Computed values

With r2SCAN+rVV10 with HSE06 band edges, we obtain for Sb_Se in rhombohedral dibismuth triselenide (R-3m) (6c Wyckoff site, 3 Bi neighbors, mean distance 2.85 Å) (remark: spin-orbit coupling matters here, and is left out; a charge may not be stable; an unsure finite-size correction; this method missed its lab check) a (5+/-) defect level above the top of the valence band of 0.22 eV and a (5+/-) defect level below the bottom of the conduction band of 0.59 eV.